First-principles data

formula; symmetry; system; theory; remark; surface energy σ [J/m2]
Hf2CBi; P63/mmc; (11-20) surface, 6.8 Å film; GGA-PBEsol; -; 1.81
tetragonal HfTa4Nb5(101) surface; P4/mmm; film 9.7 angstroms in thickness; r²SCAN; -; 2.41
zinc-blende BP(110) surface; -; film 9.6 angstroms in thickness; r²SCAN+rVV10; doubtful: it includes the strain energy of another functional's geometry; 2.31
monoclinic Y4Co4Ga(010) surface; C2/m; film 6.0 angstroms in thickness; HISS; doubtful: it includes the strain energy of another functional's geometry; 0.28